Computed values

| Formula | Space group | System | Functional | Work function [eV] |
|---|---|---|---|---|
| Ba$_{2}$Pd$_{6}$CuP | #166 | (10$\bar{1}$0) slab, t$_{film}$ = 7.8 Å | HISS | 3.5 |
| Au$_{2}$Pd$_{3}$Sn$_{2}$ | #12 | (001) slab, t$_{film}$ = 13.1 Å | r2SCAN+SOC | 4.6 |
| La$_{5}$FeAg$_{2}$ | #55 | (010) slab, t$_{film}$ = 18.3 Å | HISS+SOC | 3.1 |
| HfWO$_{4}$ | - | (100)-oriented film, thickness ≈ 10 Å, indexed as {110} in the underlying tetragonal cell, S substituted for the outermost O | GGA-PBEsol | 5.2 |
| Co4PtNi2 | R3m | (11-20) surface, 6.4 Å film | LDA | 4.5 |
| Ca2LaAu2 | P4/mbm | (101) surface, 7.6 Å film | r2SCAN+SOC | 2.9 |
| trinickel silicide (Ni$_{3}$Si) | #139 | (100) slab, t$_{film}$ = 8.7 Å | LDA | 4.8 |
| Au4CuGa | - | (010) film, about 11 Å thick ({001} on the underlying tetragonal axes), with Pd for the outermost Au | r²SCAN | 4.9 |
| HfSeTe | #216 | (110) slab, t$_{film}$ = 11.0 Å | GGA-PBEsol | 5.1 |
| tin monoxide (SnO) | - | N$_{O}$ defect in a sheet, 25% N doping | WC | 4.8 |
| La$_{6}$AlTe$_{2}$ | #189 | (10$\bar{1}$0) slab, t$_{film}$ = 14.9 Å | HSE06 | 3.0 |
| Co$_{2}$NiCu$_{3}$ | #156 | (11$\bar{2}$0) slab, t$_{film}$ = 4.9 Å | r²SCAN | 4.4 |